Calculated properties

Mg3LaY2Ag3 (space group Amm2) by HSE06 => calculated bandgap 0.0 eV
CsNaPbF6 (space group P312), In substituting for Pb, 25% In by TPSSh => calculated largest eigenvalue gap in the neighborhood of the Fermi level 4.445 eV, calculated energy gap between occupied and unoccupied states 0.379 eV, total magnetic moment per cell 1 μB, largest atomic spin magnetic moment 0.212 μB
Sr2CaAg6, (10-10) film, about 7 Å thick ({11-20} on the underlying hexagonal axes), with Au for the outermost Ag by PBEsol => density of states within about 0.2 eV of the Fermi energy 0.310 states/eV per atom
TiTa$_{2}$NbC$_{4}$ (space group #99), $\mathrm{Sc_{Ta}}$ center (site 1 of 2), substituted fraction x = 1/8 by LDA => density of states within about 0.4 eV of the Fermi energy 0.296 states/eV per atom
TaRu$_{3}$B (space group #221), $\mathrm{W_{Ta}}$ center, substituted fraction x = 1/8 by r²SCAN+D3(BJ) => density of states within about 0.4 eV of the Fermi energy 0.292 states/eV per atom
MgLi$_{2}$SiS$_{4}$ (space group #121) by PET-OMat-S (machine-learned potential) => cell volume per atom 20 Å³ per atom
NbWSi$_{2}$C$_{4}$(11-20) surface (space group #156), 7.8-Å-thick slab by HISS (remark: doubtful: it includes the strain energy of another functional's geometry) => E$_{surf}$ 2.0 J/m^2
TiPd$_{2}$ (space group #139) by HSE12 => density of states within about 0.4 eV of the Fermi energy 0.386 states/eV per atom